Calculated properties

overlayer of Al2O3 on (001)-oriented In0.5Ga0.5As terminated by arsenic atoms, Al atom (bonded to 1 F at 1.77 Å, 4 O at 1.94 to 2.29 Å and 1 As at 2.58 Å; bonded to the added F; 1.3 Å into the amorphous Al2O3 from the interface) at an As dangling bond (backed by one Al, one Ga and one In) with added F (charge -2; 0.1 Å into the In0.5Ga0.5As from the interface) in a stack; HSE06 ΔSCF (remark: atoms' shifts narrowly missed their lab check; one small model of the interface; the alloy is an ordered stand-in; the passivant doesn't stay bonded at the defect; the defect has rebonded away from its first site; the frozen core made Al's shifts 12% off in test molecules); Al 2p core-level shift relative to the same atom in the defect-free structure -0.70 eV
a-Al2O3/a-InGaZnO4 stack, Al atom (bonded to 5 O at 1.83 to 1.93 Å and 1 F at 2.08 Å; bonded to the added F; 1.2 Å into the amorphous Al2O3 from the interface) at W on Ga's site with added F (charge +2; at the interface) in a stack; r2SCAN ΔSCF on HSE06 geometries (remark: atoms' shifts narrowly missed their lab check; one small model of the interface; includes a wider rearrangement of the stack; atoms move off their sites; the frozen core made Al's shifts 12% off in test molecules); Al 2p core-level shift relative to the same atom in the defect-free structure 0.78 eV
a-Al2O3/a-InGa3Zn2O8 stack, Al atom (bonded to 5 O at 1.80 to 1.90 Å; bonded to the added O; 2.7 Å into the amorphous Al2O3 from the interface) at interstitial O (charge -2; 2.8 Å into the amorphous Al2O3 from the interface) in a stack; PBEsol ΔSCF on HSE06 geometries (remark: atoms' shifts narrowly missed their lab check; one small model of the interface; includes a wider rearrangement of the stack; the frozen core made Al's shifts 12% off in test molecules); Al 2p core-level shift with respect to the mean binding energy in the interior of a-Al2O3 without the defect -1.43 eV; initial-state (IS) core-level shift ΔEIS of Al 2p, with the mean binding energy inside the defect-free amorphous Al2O3 taken as zero -1.33 eV; Al 2p final-state shift, referenced to the mean peak position in the interior of the pristine amorphous Al2O3 -0.10 eV
amorphous Al2O3 film with W(110) top and bottom electrodes and 6.2 × 10¹⁴ cm⁻² of extra oxygen, Al atom (bonded to 4 O at 1.83 to 1.92 Å and 1 W at 3.22 Å; 2.0 Å from the defect's centre; 2.8 Å into the amorphous Al2O3 from the electrode's outer plane) at an O vacancy (1.4 Å outside the electrode's outer plane) in a stack; LAK ΔSCF on r2SCAN geometries (remark: atoms' shifts narrowly missed their lab check; one small model of the interface; the stack has a lower, rebuilt form; the shift's zero is unsure by a few tenths of an eV; the frozen core made Al's shifts 12% off in test molecules); Al 2p binding energy shift with respect to the average in defect-free amorphous Al2O3 at 3–5.5 Å from the metal -1.00 eV
a-Al2O3/a-In3GaZn2O8 stack, Al atom (bonded to 4 O at 1.71 to 1.84 Å; 2.7 Å from the defect's centre; 0.2 Å into the amorphous In3GaZn2O8 from the interface) at an O vacancy (charge +2; 1.2 Å into the amorphous Al2O3 from the interface) in a stack; HSE06 ΔSCF (remark: atoms' shifts narrowly missed their lab check; one small model of the interface; includes a wider rearrangement of the stack; the frozen core made Al's shifts 12% off in test molecules; includes this model's interface dipole); Al 2p core-level shift with respect to the mean binding energy in the interior of a-Al2O3 without the defect -0.07 eV
amorphous Al2O3 between Mo(110) electrodes with 6.2 more O per nm², Al atom (bonded to 4 O at 1.77 to 1.88 Å; 2.6 Å from the defect's centre; 2.5 Å into the amorphous Al2O3 from the electrode's outer plane) at H on O's site (1.0 Å outside the electrode's outer plane) in a stack; PBEsol ΔSCF on r2SCAN geometries (remark: atoms' shifts narrowly missed their lab check; one small model of the interface; the stack has a lower, rebuilt form; the shift's zero is unsure by a few tenths of an eV; the frozen core made Al's shifts 12% off in test molecules); Al 2p binding energy shift with respect to the average in defect-free amorphous Al2O3 at 3–5.5 Å from the metal -0.89 eV; Al 2p ΔBE, initial-state part (ref. mean line 3–5.5 Å from the metal in defect-free a-Al2O3) -0.12 eV; screening part of the Al 2p XPS chemical shift, measured from the mean line position 3–5.5 Å away from the metal in amorphous Al2O3 with the defect absent -0.77 eV
monoclinic-phase HfO2(001) capacitor with Ti3AlC(001) electrodes, Al atom (bonded to 8 Ti at 2.65 to 2.81 Å and 1 Y at 3.41 Å; bonded to the added Y; 0.3 Å into the electrode from the electrode's outer plane) at Y on Hf's site (2.9 Å into the monoclinic HfO2(001) from the electrode's outer plane) in a stack; r2SCAN ΔSCF (remark: atoms' shifts narrowly missed their lab check; one small model of the interface; the stack's own moments are left out; the frozen core made Al's shifts 12% off in test molecules); Al 2p core-level shift relative to the same atom in the defect-free structure -0.08 eV
α-Al2O3 (space group R-3c), (La_Al + H_i) complex, charge +1, atom: Al with 6 O at 1.84 to 1.98 Å, 2.3 Å from the defect; PBEsol ΔSCF on r2SCAN geometries (remark: such values missed their lab check, which had only other elements); Al 2p BE shift vs. pristine crystal 0.55 eV
rhombohedral LaAlO3 (space group R-3c), vacancy of O next to a vacancy of O, charge +2, atom: Al with 4 O at 1.83 to 1.91 Å, 1.9 Å from the defect; PBEsol ΔSCF on r2SCAN geometries (remark: such values missed their lab check, which had only other elements); Al 2p BE shift vs. pristine crystal -0.45 eV
Al2SiO5 on (0001)-oriented GaN, Al atom (bonded to 4 O at 1.73 to 1.84 Å and 1 F at 2.10 Å; bonded to the added F; 2.8 Å into the amorphous Al2SiO5 from the interface at the Ga face (0001) of GaN) at a Ga dangling bond (backed by three N) with added F (charge 0; 0.2 Å into the GaN from the interface at the Ga face (0001) of GaN) in a stack; HSE06 ΔSCF (remark: atoms' shifts narrowly missed their lab check; one small model of the interface; the frozen core made Al's shifts 12% off in test molecules); Al 2p core-level shift relative to the same atom in the defect-free structure 0.09 eV
a-Al2O3/β-Ga2O3(-201), Al atom (bonded to 5 O at 1.77 to 1.91 Å; 1.7 Å from the defect's centre; 4.1 Å into the amorphous Al2O3 from the interface) at an O vacancy (charge +2; 2.6 Å into the amorphous Al2O3 from the interface) in a stack; HSE06 ΔSCF (remark: atoms' shifts narrowly missed their lab check; one small model of the interface; the glass has partly ordered; includes a wider rearrangement of the stack; the frozen core made Al's shifts 12% off in test molecules); Al 2p core-level shift relative to the same atom in the defect-free structure 1.18 eV
wurtzite AlN, (Sc_Al + H_i) complex, charge -1, atom: Al with 1 H at 1.78 Å and 4 N at 1.88 to 1.96 Å, 1.8 Å from the defect; PBEsol ΔSCF on r2SCAN geometries (remark: such values missed their lab check, which had only other elements); Al 2p BE shift vs. pristine crystal -0.74 eV
4H-SiC, (Al_Si + Ti_Si) complex, 4H polytype, charge -1, on the Si site with 4 C at 1.89 to 1.90 Å and the Si site with 4 C at 1.88 to 1.89 Å, atom: Al with 4 C at 1.97 to 1.98 Å, part of the defect; HSE06 ΔSCF on r2SCAN geometries (remark: such values missed their lab check, which had only other elements); Al 2p binding energy minus that of aluminum substituting for silicon in charge state -1 0.09 eV
Si3N4/Al0.25Ga0.75N structure with polar interfaces, Al atom (bonded to 3 N at 1.85 to 1.89 Å; 2.0 Å from the defect's centre; 5.8 Å into the Al0.25Ga0.75N from the interface at the metal face (0001) of Al0.25Ga0.75N) at an N vacancy (charge +1; 5.8 Å into the Al0.25Ga0.75N from the interface at the N face (000-1) of Al0.25Ga0.75N) in a stack; PBEsol ΔSCF on HSE06 geometries (remark: atoms' shifts narrowly missed their lab check; one small model of the interface; the frozen core made Al's shifts 12% off in test molecules); Al 2p core-level shift relative to the same atom in the defect-free structure 0.58 eV; initial-state Al 2p binding energy shift relative to the same atom in the defect-free structure 0.95 eV; core-hole screening contribution to the Al 2p shift with respect to the same atom in the absence of the defect -0.37 eV
ordered Hf0.5Zr0.5O2 (space group Pc), (Al_Zr + F_O) complex, polar orthorhombic phase, Hf and Zr in alternate (001) planes, charge -2, on the O site with 2 Zr at 2.04 to 2.16 Å and 1 Hf at 2.13 Å, atom: Al with 5 O at 1.90 to 1.99 Å and 1 F at 1.92 Å, part of the defect; r2SCAN ΔSCF (remark: such values missed their lab check, which had only other elements); Al 2p binding energy minus that of aluminum substituting for hafnium in charge state -1 0.04 eV; initial-state component of the Al 2p XPS chemical shift, referenced to aluminum substituting for hafnium in the -1 charge state -0.02 eV; core-hole screening contribution to the Al 2p binding-energy shift with respect to substitutional Al_Hf with charge -1 0.06 eV
Al2O3 on (0001) 4H-SiC, Al atom (bonded to 5 O at 1.88 to 2.05 Å; 4.1 Å from the defect's centre; 2.1 Å into the amorphous Al2O3 from the interface at the Si face (0001) of 4H-SiC) at interstitial H (charge +1; 4.0 Å into the amorphous Al2O3 from the interface at the Si face (0001) of 4H-SiC) in a stack; HSE06 ΔSCF (remark: atoms' shifts narrowly missed their lab check; one small model of the interface; the frozen core made Al's shifts 12% off in test molecules); Al 2p core-level shift relative to the same atom in the defect-free structure 0.46 eV